{"compound": "α-GaN", "system": "Re(Ga), total magnetic moment 2 μB for q = +2 and 1 μB for q = +1", "method": "HISS", "remark": "from an extrapolated curve; such barriers missed their lab check, and real ones can be far lower", "classical electron capture barrier at charge +2 from the configuration coordinate diagram [eV]": 0.64}
{"compound": "reaction [Ga(NH3)5(H2O)]³⁺ + NH3 ⇌ [Ga(NH3)6]³⁺ + H2O in aqueous solution", "method": "DLPNO-CCSD(T)/CBS//B3LYP-D4 plus ωB97M-V/SMD solvation with no outer waters", "remark": "the same calculation in ωB97M-V/SMD missed its lab check; the method's mean absolute error on like measurements is 9.5 log units", "log10 of the complex formation constant at 25 °C": 4.2}
{"compound": "the gas-phase dissociative electron attachment e⁻ + AsH(NHMe)2 → AsH(NHMe)⁻ + NHMe", "method": "r2SCAN-D4//ωB97X-D3(BJ)", "remark": "not checked against measurements", "thermodynamic threshold energy at 0 K [eV]": 1.57}
{"compound": "CHCHCHCHCH(ads) → CHCHCHCCH(ads) + H(ads) on CoSi(100) with mixed Co/Si termination", "method": "RPBE//rev-vdW-DF2", "remark": "not checked against measurements", "Δ_rE for separately adsorbed species [eV]": 0.82}
{"compound": "isolated neutral Cu–Cs atom pair", "system": "lowest electronic state found, relative to the separated-atom limit", "method": "scalar-relativistic Hartree-Fock", "remark": "not checked against measurements", "interaction potential at an internuclear distance of 1.4 Å [eV]": 30.81, "interaction potential at an internuclear distance of 1.5 Å [eV]": 21.09, "interaction potential at an internuclear distance of 1.6 Å [eV]": 14.65, "interaction potential at an internuclear distance of 1.8 Å [eV]": 7.426, "interaction potential at an internuclear distance of 2 Å [eV]": 4.096, "interaction potential at an internuclear distance of 2.2 Å [eV]": 2.399}
{"compound": "3-cation-layer α-Al2O3(01-12) slab (corundum, R-3c) in vacuum", "system": "indexed with a = 4.8 Å, b = 4.8 Å, c = 13.0 Å, no adsorbates", "method": "one-shot HSE06 on r2SCAN+rVV10 orbitals and geometries", "remark": "not checked against measurements", "surface energy (mean of both faces) [J m⁻²]": 2.11, "energy relative to the bulk α (corundum, R-3c) phase [meV per cation]": 1067.4}
{"compound": "dissociation of adsorbed Ru(CH3NC(CH3)NCH2) into Ru* and CH3NC(CH3)NCH2* on Ru(10-11)", "method": "harmonic transition-state theory on RPBE//rev-vdW-DF2", "remark": "an earlier saddle may be higher", "log10 of the forward rate constant in s⁻¹ at 200 °C": 3.9, "log10 of the forward rate constant in s⁻¹ at 300 °C": 5.3, "log10 of the forward rate constant in s⁻¹ at 400 °C": 6.3, "log10 of the reverse rate coefficient in s⁻¹ per surface site at 300 °C, for unit coverages of the reacting species": 2.8}
{"compound": "gas-phase reaction Mg(EtCp)2 + NH3 → Mg(EtCp)(NH2) + EtCpH", "method": "transition-state theory on ωB97M-V//PBE0-D3(BJ)", "remark": "not checked against measurements; the saddle lies below the separated products; the barrier from the reactants' complex may be much higher", "decadic logarithm of the rate per molecule (s⁻¹) at T = 200 °C with 100 Pa of the co-reactant": -5.2, "decadic logarithm of the rate per molecule (s⁻¹) at T = 300 °C with 100 Pa of the co-reactant": -3.8, "decadic logarithm of the rate per molecule (s⁻¹) at T = 400 °C with 100 Pa of the co-reactant": -2.8}
{"compound": "gas-phase reaction MgFCl → MgCl + F", "method": "a collision-limit estimate on PBE0-D3(BJ)", "remark": "not checked against measurements", "upper-limit estimate of log10(k_∞ / s⁻¹) at T = 200 °C": -44.4, "upper-limit estimate of log10(k_∞ / s⁻¹) at T = 300 °C": -33.8, "upper-limit estimate of log10(k_∞ / s⁻¹) at T = 400 °C": -26.3}
{"compound": "gas-phase dissociation RuH2(CO)2⁺ (rearranged) → RuH2(CO)⁺ (rearranged) + CO", "method": "ωB97M-V//ωB97X-D3(BJ)", "remark": "not checked against measurements; unsure, as CCSD(T) disagrees; a ground state's spin is unsure", "energy change on dissociation at 0 K [eV]": 1.58}
{"compound": "beta-Ga2O3", "system": "Ag(Ga), Ga site with 6 O ligands, mean bond length 2.00 Å, net spin moment 1 μB when the charge is -1 and 0 μB when it is -2", "method": "HISS", "remark": "the host also self-traps holes; from an extrapolated curve; such barriers missed their lab check, and real ones can be far lower", "classical hole trapping barrier from configuration-coordinate potential energy curves, defect charge -2 before capture [eV]": 1.70}
{"compound": "non-crystalline In–Ga–Zn oxide with [In]:[Ga]:[Zn] = 2:1:2", "system": "Zn atom (bonded to 4 O; 3.50 Å from the defect) at interstitial H (charge -1; as H on metal; nearest metals In at 1.9 Å, In at 2.0 Å, Zn at 3.1 Å, Zn at 3.3 Å and Zn at 3.5 Å)", "method": "HSE06 on r2SCAN geometries", "remark": "such values missed their lab check; a learned potential made the glass; usually not the lowest form at this charge; includes a lasting rearrangement of the glass", "C_Q(⁶⁷Zn) [MHz]": -23.9}
{"compound": "solid IrF6", "system": "molecular crystal, space group Pnma, 4 formula units per primitive cell", "method": "r2SCAN-D4//rev-vdW-DF2", "remark": "the same calculation in rev-vdW-DF2 missed its lab check on differences between like compounds; melting and decomposition are ignored", "base-10 logarithm of the vapor pressure in Pa at -150 °C": -4.2, "base-10 logarithm of the vapor pressure in Pa at -100 °C": 0.8, "base-10 logarithm of the vapor pressure in Pa at -50 °C": 3.6, "base-10 logarithm of the vapor pressure in Pa at 25 °C": 5.9, "equilibrium sublimation temperature at p = 1 Torr [K]": 193}
{"compound": "an intermediate of the gas-phase ligand exchange ScBr3 + Zn(C2H5)2 → Sc(C2H5)Br2 + Zn(C2H5)Br", "system": "singlet, with both the old and the new bonds, off the path", "method": "ωB97X-D3(BJ)", "Mayer bond order for the additional inter-reactant Br-Zn bond": 0.24, "sum of Hirshfeld atomic charges Σq over the fragment from reactant 1 [e]": -0.18}
{"compound": "amorphous SiO2 with one OH group per six Si atoms (Si36O75H6 model)", "system": "reaction Si-O + NH3 → Si-NH2 + H-O of one molecule with one Si-O bond, for the bond with the lowest-energy transition state found", "method": "PBE0-D3(BJ) on r2SCAN+rVV10 geometries", "remark": "barely checked against measurements; the glass is a bond-switching model; probably about 0.2 eV too low, to judge by coupled cluster on molecules", "ΔE‡ relative to the molecule's lowest minimum beside the bond [eV]": 0.78}
{"compound": "SiH4 adsorbed on Mo(111)", "method": "rev-vdW-DF2", "remark": "some starts fell apart, so it may be short-lived", "shortest Si–Mo bond length between adsorbate and surface [Å]": 2.61, "shortest H–Mo bond length between adsorbate and surface [Å]": 1.84, "d_max(Si-H) within the adsorbate [Å]": 1.81}
{"compound": "Ruddlesden-Popper Sr2TiO4 with 2 Ca for Sr in 4 formula units", "system": "lowest arrangement found, stress-free, space group Cm, the ideal Ruddlesden-Popper cell's axes a ≤ b, single domain at 0 K and fixed strain", "method": "r2SCAN+rVV10 with PBEsol's Born charges and ε∞", "remark": "this method missed its lab check; a very soft mode makes the permittivity uncertain along one axis; its symmetry isn't settled", "average static permittivity ⟨ε_s⟩": 57.9, "static relative permittivity along the a axis": 71.1, "total (electronic + ionic) dielectric constant along b": 82.7, "static relative permittivity along the c axis": 19.8}
{"compound": "gas-phase ligand exchange Pt(CH3)2(cod) + AlCl3 → Pt(CH3)(cod)Cl + Al(CH3)Cl2", "system": "cod: 1,5-cyclooctadiene", "method": "PBE0-D3(BJ)//ωB97X-D3(BJ)", "remark": "not checked against measurements", "ΔH_rxn at 298 K [kJ/mol]": 12.8}
{"compound": "Si-rich a-SiN:H with 13 at.% H (Si52N56H16 model)", "system": "reaction Si-N + H2 → Si-H + H-N of one molecule with one Si-N bond, at one 1.79 Å bond picked for a low product, with the attacked Si bonded to 3 N and 1 Si, and the leaving N to 3 Si at angles of 111° and 128° to the bond", "method": "rev-vdW-DF2 on r2SCAN+rVV10 geometries", "remark": "barely checked against measurements; the glass is a bond-switching model; probably about 0.2 eV too low, to judge by coupled cluster on molecules", "barrier height ΔE‡ relative to the infinitely separated molecule and glass [eV]": 1.84, "ΔE‡ relative to the molecule's lowest minimum beside the bond [eV]": 1.67}
{"compound": "thermal ALD cycle Co(CH2CHCH2)(CO)3 → purge → Si2Cl6 → purge → H2 → purge for CoSi2 on the Si-terminated (111) surface of CoSi2", "system": "doses: 10 Pa for 2 s then 100 Pa for 10 s then 100 Pa for 10 s, with 5 s purges", "method": "a mean-field microkinetic model on RPBE//rev-vdW-DF2 (worse than guessing on published processes)", "remark": "this model missed its lab check; growth from the precursor alone may be false; the model has no sink for the precursor's carbon, so any that stays limits growth; no growth of CoSi2; that may be false, as this functional puts deposition too far uphill", "net GPC (Co, 400 °C) [atoms/nm²]": 0.00, "net GPC (Si, 400 °C) [atoms/nm²]": 0.00}
{"compound": "the gas-phase reaction TiCp2Br2 → TiCp2Br + Br", "method": "r2SCAN-D4//PBE0-D3(BJ)", "bond dissociation enthalpy, ΔH_298 [kJ/mol]": 259.9}
{"compound": "isolated neutral C–Cd atom pair", "system": "most stable electronic state found within the spin-unrestricted approach", "method": "scalar-relativistic r2SCAN", "net number of unpaired electrons at 0.15 Å": 2, "net number of unpaired electrons at 0.2 Å": 2, "net number of unpaired electrons at 0.25 Å": 2, "net number of unpaired electrons at 0.3 Å": 2, "net number of unpaired electrons at 0.35 Å": 2, "net number of unpaired electrons at 0.4 Å": 2}
{"compound": "reaction RhCp(CO)2(g) + 17/6 H2(g) → Rh(s) + 2/3 CpH(g) + 2 CO(g) + 5/3 CH4(g)", "method": "r2SCAN+rVV10//rev-vdW-DF2", "remark": "this method missed its lab check, putting depositions too far uphill", "electronic reaction energy ΔE_r [eV]": -0.79, "ΔG_rxn (200 °C, each gas at 1 bar) [eV]": -1.00, "ΔG_rxn (300 °C, each gas at 1 bar) [eV]": -1.11, "ΔG_rxn (400 °C, each gas at 1 bar) [eV]": -1.21}
{"compound": "cubic C", "space_group": "Fd-3m, no. 227", "system": "carbon recoil atom, struck atom bonded to 4 C, 56.3 eV transferred, single event, 184 atoms per cell, 0 K, initial momentum along [-1 -0.48 0.9], 16° off the direction to a bonded atom, C lying 1.5 Å downrange at a lateral offset of 0.4 Å", "method": "r2SCAN molecular dynamics", "distance between the recoiling atom and its original site 24.69 fs into the recoil [Å]": 1.87, "distance between the recoiling atom and its original site 35.97 fs into the recoil [Å]": 1.88, "distance between the recoiling atom and its original site 53.67 fs into the recoil [Å]": 1.49, "distance between the recoiling atom and its original site 79.98 fs into the recoil [Å]": 1.20, "distance between the recoiling atom and its original site 121.56 fs into the recoil [Å]": 2.13, "distance between the recoiling atom and its original site 180.85 fs into the recoil [Å]": 2.01}